a free-standing (-101) film of 8 cation layers cut from monoclinic (P21/c) Hf0.5Zr0.5O2, Hf and Zr in alternate planes, 1×2 cell, bare | one-shot HSE06 on r2SCAN+rVV10 orbitals and geometries (remark: not checked against measurements; the k-mesh can miss a band edge) | ionisation energy (mean of both faces): 7.49 eV | mean electron affinity of the two faces: 1.68 eV | calculated VBM–CBM gap (counting any surface states): 5.81 eV
gas-phase reaction Al(CH3CH(CH2)CH3)3 → AlH(CH3CH(CH2)CH3)2 + CH3C(CH2)CH3 | transition-state theory on r2SCAN-D4//PBE0-D3(BJ) with Lindemann falloff (remark: the same calculation in ωB97M-V missed its lab check on main-group rates; the saddle lies below the separated products) | log10 of the rate coefficient in s⁻¹ at 300 °C with N2 as bath gas at 100 Pa: 5.4
monoclinic HfO2 in P21/c, La_Hf defect, charge -1, atom: O with 2 Hf at 1.97 to 2.07 Å and 1 La at 2.26 Å, 2.3 Å from the defect | r2SCAN ΔSCF (remark: such values missed their lab check) | O 1s binding energy shift with respect to the corresponding site in the pristine bulk: -0.61 eV | O 1s core-level shift with respect to the site-averaged pristine bulk value: -0.86 eV | O 1s BE shift due to initial-state effects, relative to the same lattice site in the pristine bulk: -0.60 eV | screening contribution to the O 1s binding-energy shift with respect to the corresponding site in the pristine crystal: -0.01 eV
CHCC(O)CCHCHC adsorbed on the Ir(111) surface | rev-vdW-DF2 (remark: this method missed its lab check) | ΔEf (vs. CH4(g), H2O(g), H2(g)): 7.68 eV
B1 MgO, B_Mg defect, charge 0, spin 1/2, about C3v symmetry, nucleus: Mg with 6 O at 2.05 to 2.38 Å, 3.89 Å from the atom with the most spin, mean of 3 alike | PBEsol on HSE06 geometries (remark: the isotropic part lacks core polarization) | isotropic HFCC of magnesium-25: -5.55 MHz | ²⁵Mg axial hyperfine parameter b (A∥ = a + 2b): -0.17 MHz
the reaction AlH(CH3)Cl* → AlH(CH3)* + Cl* on Al/Rh-terminated RhAl(110) | r2SCAN+rVV10//rev-vdW-DF2 (remark: this method puts whole depositions too far uphill; a bond is so stretched that an adsorbate may be little more than its pieces) | reaction energy for separately adsorbed reactants and products: -0.06 eV
a-InGaZnO (In:Ga:Zn = 1:3:6), O atom (bonded to 2 Ga and 1 Zn at 1.81 to 2.02 Å), defect-free, quenched sample 1 | LAK on r2SCAN geometries (remark: such values missed their lab check; a learned potential made the glass; the sign means little, as η is near 1) | ¹⁷O quadrupolar coupling constant C_Q: -3.83 MHz
dimerized (100) surface of Si0.5Ge0.5 with (2×1) periodicity and one hydrogen atom adsorbed on each dimer atom, surface Si atom (bonded to Si and 2 Ge, and to Ru of the adsorbate; 0.2 Å above the adsorbate-free surface's top heavy atom) beside reacted (benzene)(1,3-cyclohexadiene)ruthenium (turned into C12H15Ru (with H from the slab, on Si)), coverage 0.82 per nm² | r2SCAN ΔSCF on r2SCAN+rVV10 geometries (remark: its lab check passed, but had no case like this; one random arrangement of the alloy; other products may be lower) | Si 2p3/2 XPS binding energy referred to the vacuum level of the surface before adsorption and calibrated to a single measured peak: 104.10 eV | Si 2p3/2 BE shift from the substrate signal: 0.15 eV | Si 2p3/2 core-level shift excluding final-state screening, relative to the same line of the substrate: 0.11 eV | ΔBE_final(Si 2p3/2) vs. substrate peak: 0.04 eV
monoclinic Ga2O3 (β phase, C2/m) with a substitutional Al density of 6.3×10²⁰/cm³ (1.67% of the Ga lattice sites), periodic array of neutral dopants, site beside 6 O, at the undoped r2SCAN lattice, site symmetry m, no spin-orbit coupling | LAK on r2SCAN geometries (remark: not checked against measurements) | calculated undoped host band gap: 3.245 eV
bare Cu(111), reaction SiH(NMe2)3 → Si(NMe2)3* + H* (SiH(NMe2)3 = tris(dimethylamino)silane), 0.88 nm² cell | RPBE//r2SCAN+rVV10 (remark: not checked against measurements) | reaction energy to the adsorbed products relative to the separated reactants (annealed surface): 1.23 eV
a-InGaZnO (In:Ga:Zn = 1:3:2), Zn atom (bonded to 4 O; 2.57 Å from the defect) at interstitial H (charge -1; as a hydroxyl; nearest metals Ga at 2.3 Å, Zn at 2.6 Å, Ga at 2.7 Å, Zn at 2.9 Å and Zn at 3.3 Å) | r2SCAN (remark: such values missed their lab check; a learned potential made the glass; metals trap two of the electrons, and in HSE06 such forms are almost never as stable as charge +1) | electric quadrupole interaction constant C_Q(⁶⁷Zn): 13.7 MHz | electric field gradient asymmetry parameter: 0.65
Cu2O(100) model of the Cu native oxide, with 5.6 bridging OH sites per nm², reaction Ru(C6H6)(chd) → C12H13Ru* + H* (by C-H scission, and then H2O leaves to the gas, taking the surface's OH with it; Ru(C6H6)(chd) = (benzene)(1,3-cyclohexadiene)ruthenium), 1.43 nm² cell, gas at 10 Pa | transition-state theory on r2SCAN+rVV10 (remark: this method missed its lab check on sticking probabilities; a lower path may exist; an upper limit) | common logarithm of the net per-site reaction rate in s⁻¹ at 150 °C, competition from other reactions ignored: -6.7 | common logarithm of the net per-site reaction rate in s⁻¹ at 250 °C, competition from other reactions ignored: -5.5 | common logarithm of the net per-site reaction rate in s⁻¹ at 350 °C, competition from other reactions ignored: -4.7 | common logarithm of the net per-site reaction rate in s⁻¹ at 450 °C, competition from other reactions ignored: -4.0